First-principles data

We ran r2SCAN+rVV10 on a Pbcn Hf0.5Zr0.5O2 (011) slab in vacuum (3 cation layers) (indexed with a = 4.9 Å, b = 5.7 Å, c = 5.2 Å, alternating Hf/Zr layers, no adsorbates) (remark: not checked against measurements; it may have no barrier to the lower form; only metastable) and found that its cation layer 1–2 spacing (numbering from the higher-E_vac side) is 1.762 Å and its cation layer 2–3 spacing (numbering from the higher-E_vac side) is 1.763 Å.
We ran a collision-limit estimate on PBE0-D3(BJ) on the gas-phase reaction AlF3(C2H4) → AlF3 + C2H4 (remark: not checked against measurements) and found that its maximum possible log10 k∞ at 200 °C, k∞ in s⁻¹ is 8.8, its maximum possible log10 k∞ at 300 °C, k∞ in s⁻¹ is 10.1 and its maximum possible log10 k∞ at 400 °C, k∞ in s⁻¹ is 11.0.
When the elementary step CHCHCHCCCHO* + O* → CCHCHCCCHO* + OH* on Ir(211) is calculated with rev-vdW-DF2 (remark: not checked against measurements), the ΔE of reaction with adsorbates at infinite separation is -0.06 eV.
When Ge–Si bond cleavage in Ge(SiH3)(OH)2-SiH3 (a cluster model of SiGe) by HF in aqueous solution (3 additional explicit waters, etchant concentration 1 mol/L, direct mechanism with no adduct formation, alternative to the lowest-energy path located) is calculated with LC-ωPBE-D3(BJ)/SMD//B3LYP-D4 (remark: this method missed its lab check; ωB97M-V's barriers for Ge and SiGe are far above those from measured etch rates), the maximum Gibbs energy rise from the reactants or any minimum to a later transition state at 25 °C is 165.1 kJ/mol.
We ran HISS on the Te_Si defect in diamond cubic Si (total spin moment of 0 μB in the +2 charge state and 1 μB in the +1 charge state) and found that its ΔQ (+2/+1) is 0.39 amu^½ Å and its largest atom displacement on changing charge state, +2/+1 is 0.03 Å.
When the gas-phase reaction Mo(PhMe)2 → Mo(cyclo[C(CH2)CHCHCHCHCH])(PhMe) + H is calculated with ωB97M(2)//PBE0-D3(BJ) (remark: not checked against measurements), the ΔrH(298 K) is 380.3 kJ/mol.
When the reaction I* + H* → HI(g) (recombinative desorption) at the two atoms of one dimer (Ge-I and Ge-H) on Si(001)-(2×1):H surface, apart from the reacting sites (A = 2.36 nm² per surface cell) is calculated with transition-state theory on rev-vdW-DF2//r2SCAN+rVV10 (remark: r2SCAN+rVV10 missed its lab check on barriers; a lower path may exist; a spin crossing wasn't calculated), the log10[k(400 °C)/s⁻¹] is -1.9, the log10[k(600 °C)/s⁻¹] is 1.8, the log10[k(800 °C)/s⁻¹] is 4.1 and the log10[k(1000 °C)/s⁻¹] is 5.7.
We ran RPBE ΔSCF on r2SCAN+rVV10 geometries on a Cl atom (bonded to W, and to Ni of the surface) of intact adsorbed WOCl4 on bare NiSi(010), in the setting Pnma, whose b is the shortest axis (coverage 0.89 per nm²) (remark: its lab check passed, but had no case like this; the thin slab distorts; the surface is metastable, as it has a lower form; at best metastable, as a reacted form is lower) and found that its EB(Cl 2p3/2) (EF = 0, calibrated to one experimental line) is 198.66 eV.
When the gas-phase dissociative electron attachment e⁻ + NbH4 → NbH3 + H⁻ is calculated with r2SCAN-D4//ωB97X-D3(BJ) (remark: not checked against measurements; a structure keeps a stray imaginary mode), the thermodynamic energy threshold E_thr at 0 K is 2.02 eV.
When Al(CH3CH(CH2)CH3)3Cl adsorbed on a (110)-oriented, aluminum-terminated Al3Ti substrate is calculated with r2SCAN+rVV10//rev-vdW-DF2 (remark: the same calculation in rev-vdW-DF2 missed its lab check), the formation energy referenced to solid Al and gas-phase CH4, HCl and H2 is 6.11 eV.
When the Mn_Si defect in beta-Si3N4 (charge -1, spin 2, about Cs symmetry, nucleus: Si with 4 N at 1.70 to 1.74 Å, 2.99 Å from the atom with the most spin) is calculated with PBEsol on HSE06 geometries, the net unpaired spin inside the atomic Voronoi polyhedron is 0.011 electrons.
We ran rev-vdW-DF2//r2SCAN+rVV10 on Zr(NEtMe)4 adsorbed on amorphous SiO2 with 4.1 OH per nm² (intact molecule, surface coverage 0.69 nm^-2) (remark: the same calculation in r2SCAN+rVV10 missed its lab check; one small patch, and a learned potential made the glass; the surface is metastable, as it has a lower form; at best metastable, as a reacted form is lower in r2SCAN+rVV10) and found that its adsorption energy E_ads (negative = exothermic) is -1.39 eV.